DFT results

PBEsol ΔSCF on r²SCAN+rVV10 geometries gives a surface Zr atom (bonded to 6 O, and to N of the adsorbate; 1.3 Å below the adsorbate-free surface's top heavy atom) beside intact adsorbed (3-aminopropyl)triethoxysilane on hydroxylated (-111) surface of monoclinic ZrO2 with 4.5 bridging OH groups per nm² (surface coverage 0.75 nm⁻²) (remark: its lab check passed, but had no case like this; its calibration, in a metal, may not carry over; a bond of the surface opens; less sure for a transition metal in a compound) an EB(Zr 3d5/2) (adsorbate-free surface E_vac = 0, calibrated to one experimental line) of 185.92 eV.